DFT results

With r2SCAN+rVV10, we obtain for amorphous Ti0.6Bi0.4O1.8 (remark: a learned potential made the glass; this method failed its lab check; its conductivities tend to be low) a κ_AF at 600 K of 0.949 W/m-K.

With r2SCAN, we obtain for amorphous Al29B12Ni50Si9 (remark: a learned potential made the glass; some cells are partly ordered; this method failed its lab check) a total thermal conductivity (T = 100 K) of 1.91 W/m-K, a total thermal conductivity (T = 150 K) of 2.75 W/m-K, a total thermal conductivity (T = 200 K) of 3.52 W/m-K, a total thermal conductivity (T = 250 K) of 4.26 W/m-K, a total thermal conductivity (T = 400 K) of 6.43 W/m-K and a total thermal conductivity (T = 500 K) of 7.87 W/m-K.

With r2SCAN+rVV10, we obtain for amorphous Si59Mg33Al8 oxide (remark: a learned potential made the glass) a harmonic c_V at 100 K of 0.272 J g⁻¹ K⁻¹, a harmonic c_V at 150 K of 0.440 J g⁻¹ K⁻¹, a harmonic c_V at 200 K of 0.580 J g⁻¹ K⁻¹, a harmonic c_V at 250 K of 0.693 J g⁻¹ K⁻¹, a harmonic c_V at 300 K of 0.785 J g⁻¹ K⁻¹ and a harmonic c_V at 400 K of 0.919 J g⁻¹ K⁻¹.

Calculations on amorphous SiYOxNy (Si:Y = 82:18, O:N = 61:39) with r2SCAN+rVV10 (remark: a learned potential made the glass) yield a harmonic c_V at 100 K of 0.206 J g⁻¹ K⁻¹, a harmonic c_V at 150 K of 0.336 J g⁻¹ K⁻¹, a harmonic c_V at 200 K of 0.447 J g⁻¹ K⁻¹, a harmonic c_V at 250 K of 0.542 J g⁻¹ K⁻¹, a harmonic c_V at 300 K of 0.620 J g⁻¹ K⁻¹ and a harmonic c_V at 400 K of 0.737 J g⁻¹ K⁻¹.

Calculations on amorphous Sb46Te39Se15 with r2SCAN with HSE06's shift (remark: a learned potential made the glass) yield a n at 1550 nm of 4.848.

Calculations on amorphous Ge44Se44Te12 with r2SCAN+rVV10 (remark: a learned potential made the glass) yield an average Born effective charge of Ge of 2.19 e, an average Born effective charge of Se of -1.81 e and an average Born effective charge of Te of -1.40 e.

Calculations on amorphous Ge0.72Si0.15Bi0.13O1.935 with r2SCAN+rVV10 (remark: a learned potential made the glass; the cells have voids) yield an average Born effective charge of Bi of 3.36 e, an average Born effective charge of Ge of 3.33 e, an average Born effective charge of O of -1.72 e and an average Born effective charge of Si of 3.31 e.

With r2SCAN, we obtain for amorphous Si17Ti9W61Zr13 (remark: a learned potential made the glass; this method failed its lab check) a total thermal conductivity κ at 300 K of 4.62 W/m-K, an electronic thermal conductivity κ_e at T = 300 K of 4.16 W/m-K and a vibrational contribution to the thermal conductivity at 300 K of 0.46 W/m-K.